Compound; Space group; Case; Method; Remark; Result
CH3N(C)CHCN(CH2)CH3 adsorbate on Co(0001); -; -; rev-vdW-DF2; this method missed its lab check; formation energy (against CH4(g), NH3(g) and H2(g)) 6.63 eV
non-crystalline In–Ga–Zn oxide with [In]:[Ga]:[Zn] = 4:2:3; -; "O atom (bonded to 1 In and 3 Zn; 3.00 Å from the defect) at interstitial H (charge -1; as H on metal; nearest metals In at 1.8 Å, Zn at 1.8 Å, Ga at 2.8 Å, In at 2.9 Å and Zn at 3.0 Å)"; LAK on r²SCAN geometries; "such values missed their lab check; a learned potential made the glass; usually not the lowest form at this charge"; quadrupole coupling C_Q of ¹⁷O -1.99 MHz
Nb3Ni2Si; Fd-3m; r2SCAN structure; r²SCAN+SOC + Boltzmann transport with a constant mean free path; not checked against measurements; "transverse orbital magnetoresistance Δρ/ρ (averaged over three axes, with field times mean free path at 100 T nm) 5.3 %; transverse orbital magnetoresistance Δρ/ρ (averaged over three axes, with field times mean free path at 1000 T nm) 100 %; longitudinal orbital magnetoresistance Δρ/ρ (averaged over three axes, with field times mean free path at 100 T nm) 3.1 %; longitudinal orbital magnetoresistance Δρ/ρ (averaged over three axes, with field times mean free path at 1000 T nm) 36 %"
gaseous LaEtCl; -; name: chloro(ethyl)lanthanum; ωB97M-V//ωB97X-D3(BJ); not checked against measurements; adiabatic electron affinity (the anion is rearranged) 0.93 eV
MgO in the B1 (NaCl) phase; -; biaxially strained (001) film, ε = -2%, space group I4/mmm; HSE06 on r²SCAN+rVV10 geometries; not checked against measurements; computed band gap 6.91 eV
a-InGaZnO4 (low density, 4.75 g/cc); -; Zn atom (bonded to 4 O at 1.92 to 2.10 Å), no defects, quench #3; LAK on r²SCAN geometries; "such values missed their lab check; a learned potential made the glass"; quadrupole coupling C_Q of ⁶⁷Zn 22.2 MHz
gas-phase dissociative ionization e⁻ + AlMe(NH2)2 → AlMe(NH2)⁺ + NH2 + 2 e⁻; -; -; PBE0-D3(BJ)//ωB97X-D3(BJ); not checked against measurements; thermochemical threshold energy at 0 K 10.86 eV
W; Im-3m; step along [1-11] on the (110) surface, unreconstructed, one layer high, from the vicinal (5 4 -1) surface with terraces 11.6 Å wide; RPBE on rescaled PBEsol geometries; the same calculation in r2SCAN+rVV10 missed its lab check; "step formation energy per period 476 meV; step formation energy per length 171.8 meV/Å"